First-principles data

CrAgTe2 (space group R-3m) by r2SCAN+rVV10 => density of states within about 0.2 eV of the Fermi level 0.095 states/eV per atom, spin polarisation near the Fermi level 86.44 %, largest spin moment on one atom 3.278 μB